Simulation summary

We ran r2SCAN on Hf0.5Zr0.5O2:Ba (Pca2₁, 3.12% cation-site substitution, 1.56% of O sites vacant for charge balance) (clamped to the polar phase's (111) plane at +3% biaxial strain, in its own lowest orientation, one quasi-random Zr16Hf15BaO63 cell) (remark: not checked against measurements) and found that its relative energy with respect to the ferroelectric Pca2_1 film is 0.0 meV per formula unit.
When antipolar orthorhombic Pbca HfO2 with a lanthanum cation fraction of 6.25% and a compensating oxygen-vacancy concentration of 1.56% of O sites (clamped to the polar phase's (111) plane at -2% biaxial strain, in its own lowest orientation, one quasi-random Hf30La2O63 cell) is calculated with r2SCAN (remark: not checked against measurements), the relative energy with respect to the ferroelectric Pca2_1 film is -4.0 meV per formula unit.
We ran r²SCAN+rVV10 on P42/nmc tetragonal Hf0.5Zr0.5O2 containing 12.5% titanium on the metal sites (clamped to the polar phase's (001) plane at +2% biaxial strain, in its own lowest orientation, one quasi-random Hf14Zr14Ti4O64 cell) (remark: this method missed its lab check; the tetragonal cell is distorted, and is tetragonal only on average) and found that its relative energy with respect to the ferroelectric Pca2_1 film is 2.6 meV per formula unit.
When monoclinic (P21/c) Hf0.5Zr0.5O2 with Ca on 6.25% of the cation sites and compensating vacancies on 3.12% of the O sites (clamped to the polar phase's (111) plane at +2% biaxial strain, in its own lowest orientation, one quasi-random Hf15Zr15Ca2O62 cell) is calculated with r²SCAN+rVV10 (remark: not checked against measurements), the relative energy with respect to the ferroelectric Pca2_1 film is -2.5 meV per formula unit.
We ran LDA on Ti-doped polar orthorhombic HfO2 (Pca2₁) with Ti on 6.25% of cation sites (clamped to the polar phase's (001) plane at 0% biaxial strain, in its own lowest orientation, one quasi-random Hf30Ti2O64 cell) (remark: not checked against measurements) and found that its relative energy with respect to the ferroelectric Pca2_1 film is 0.0 meV per formula unit.
When polar orthorhombic (Pca21) HfO2 with N on 3.12% of the anion sites and compensating vacancies on 1.56% of the O sites (clamped to the polar phase's (111) plane at -2% biaxial strain, in its own lowest orientation, Hf32O61N2 cell) is calculated with HSE06 on r²SCAN+rVV10 geometries (remark: not checked against measurements), the relative energy with respect to the ferroelectric Pca2_1 film is -0.3 meV per formula unit.
When Hf0.5Zr0.5O2:Zn (Pca2₁, 3.12% cation-site substitution, 1.56% of O sites vacant for charge balance) (clamped to the polar phase's (001) plane at +2% biaxial strain, in its own lowest orientation, one quasi-random Zr16Hf15ZnO63 cell) is calculated with PBEsol (remark: not checked against measurements), the relative energy with respect to the ferroelectric Pca2_1 film is -13.5 meV per formula unit.
We ran HSE06 on r²SCAN+rVV10 geometries on Ce-doped polar orthorhombic Hf0.5Zr0.5O2 (Pca2₁) with Ce on 12.5% of cation sites (clamped to the polar phase's (111) plane at -2% biaxial strain, in its own lowest orientation, one quasi-random Hf14Zr14Ce4O64 cell) (remark: not checked against measurements) and found that its relative energy with respect to the ferroelectric Pca2_1 film is -0.4 meV per formula unit.
We ran LDA on m-phase ZrO2 (P21/c) with a cerium content of 6.25% of all cations (clamped to the polar phase's (111) plane at +1% biaxial strain, in its own lowest orientation, one quasi-random Zr30Ce2O64 cell) (remark: not checked against measurements) and found that its relative energy with respect to the ferroelectric Pca2_1 film is 27.4 meV per formula unit.
When polar orthorhombic (Pca21) ZrO2 with Sr on 6.25% of the cation sites and compensating vacancies on 3.12% of the O sites (clamped to the polar phase's (111) plane at -2% biaxial strain, in its own lowest orientation, one quasi-random Zr30Sr2O62 cell) is calculated with LDA (remark: not checked against measurements), the relative energy with respect to the ferroelectric Pca2_1 film is 0.0 meV per formula unit.
When HfO2:Gd (Pca2₁, 6.25% cation-site substitution, 1.56% of O sites vacant for charge balance) (clamped to the polar phase's (001) plane at +1% biaxial strain, in its own lowest orientation, one quasi-random Hf30Gd2O63 cell) is calculated with HSE06 on r²SCAN+rVV10 geometries (remark: not checked against measurements), the relative energy with respect to the ferroelectric Pca2_1 film is -2.7 meV per formula unit.
When Ca-doped m-ZrO2 (P21/c), 6.25 cat% Ca, with 3.12% compensating O vacancies (clamped to the polar phase's (001) plane at 0% biaxial strain, in its own lowest orientation, one quasi-random Zr30Ca2O62 cell) is calculated with HSE06 on r²SCAN+rVV10 geometries (remark: not checked against measurements; the polar phase is strongly distorted), the relative energy with respect to the ferroelectric Pca2_1 film is -38.8 meV per formula unit.
When non-polar orthorhombic HfO2 (space group Pbcn) doped with 6.25 cat.% Sc and charge-balanced by oxygen vacancies on 1.56% of oxygen sites (clamped to the polar phase's (111) plane at +3% biaxial strain, in its own lowest orientation, one quasi-random Hf30Sc2O63 cell) is calculated with PBEsol (remark: not checked against measurements), the relative energy with respect to the ferroelectric Pca2_1 film is 40.9 meV per formula unit.
We ran r²SCAN+rVV10 on HfO2:La (Pca2₁, 12.5% cation-site substitution, 3.12% of O sites vacant for charge balance) (clamped to the polar phase's (111) plane at 0% biaxial strain, in its own lowest orientation, one quasi-random Hf28La4O62 cell) (remark: not checked against measurements) and found that its relative energy with respect to the ferroelectric Pca2_1 film is 0.0 meV per formula unit.
We ran HSE06 on r²SCAN+rVV10 geometries on HfO2:Sr (Pca2₁, 6.25% cation-site substitution, 3.12% of O sites vacant for charge balance) (clamped to the polar phase's (001) plane at +2% biaxial strain, in its own lowest orientation, one quasi-random Hf30Sr2O62 cell) (remark: not checked against measurements) and found that its relative energy with respect to the ferroelectric Pca2_1 film is -12.6 meV per formula unit.
When Mg-doped m-HfO2 (P21/c), 6.25 cat% Mg, with 3.12% compensating O vacancies (clamped to the polar phase's (001) plane at -2% biaxial strain, in its own lowest orientation, one quasi-random Hf30Mg2O62 cell) is calculated with r2SCAN (remark: not checked against measurements), the relative energy with respect to the ferroelectric Pca2_1 film is -51.8 meV per formula unit.